{"formula": "Ba3W2O9", "sg": "R-3m", "xc": "GW (G₀W₀@r2SCAN)", "calculated smallest direct gap [eV]": 4.405}
{"formula": "Sr2Os4GeP3", "sg": "Amm2", "xc": "DFT (LDA)", "remark": "doubtful: it includes the strain energy of another functional's geometry", "formation energy [eV per atom]": -0.6}
{"formula": "tetragonal Co2PtPd", "sg": "P4/nmm, no. 129", "xc": "PBEsol+DMFT", "largest lasting moment of a d shell in the paramagnet [μB]": 1.533, "largest instantaneous moment of a d shell [μB]": 1.870, "mass enhancement of the quasiparticles": 3.302}
{"formula": "RhCu4Al5", "sg": "C2/m", "xc": "r2SCAN+rVV10", "volume [Å³ per atom]": 14}
{"formula": "tetragonal U2Fe2Ga", "sg": "P4/mbm, no. 127", "xc": "DFT-r2SCAN", "density of states within about 0.2 eV of the Fermi level [states/eV per atom]": 1.093}
{"formula": "Sc6RuSe2", "sg": "P-62m", "xc": "DFT-r2SCAN", "density [g/cm³]": 4.853, "mean distance to the nearest neighbour [Å]": 2.791, "lattice constant a [Å]": 7.453, "lattice constant c [Å]": 3.761, "mean distance from the Ru site to its 6 nearest neighbours [Å]": 2.635}
{"formula": "trigonal Mo2Ru3", "sg": "P3m1, no. 156", "case": "at 12 GPa", "xc": "LDA (VWN)", "density of states within about 0.2 eV of the Fermi level [states/eV per atom]": 0.864}
{"formula": "Mo3Ge", "sg": "P63/mmc", "xc": "DFT-PBEsol", "formation energy [eV per atom]": 0.0, "expt.": "Mo3Ge (Pm-3n): formation enthalpy = -21 kJ/mol"}
{"formula": "C7H6N4Se3", "sg": "P-1", "xc": "HSE06+D3", "calculated band gap [eV]": 2.5}
{"formula": "rhombohedral Ti2VMo2", "sg": "R-3m, no. 166", "xc": "DFT-r2SCAN", "lattice constant a [Å]": 4.425, "lattice constant c [Å]": 13.61, "density [g/cm³]": 7.306, "mean distance to the nearest neighbour [Å]": 2.649, "shortest distance from V to its first shell of neighbours [Å]": 2.733, "longest distance from V to its first shell of neighbours [Å]": 3.074}
{"formula": "SnPt4S3Se7", "sg": "P3m1", "case": "-2.25% biaxial strain in the (0001) plane", "xc": "HSE06+D3", "strain normal to the (0001) plane [%]": 4.865}
{"formula": "trigonal AgAuCu3In", "sg": "P-3m1, no. 164", "case": "ordered, space group P-3m1, 100% unlike pairs", "xc": "DFT-HSE06", "density of states within about 0.4 eV of the Fermi level [states/eV per atom]": 0.244}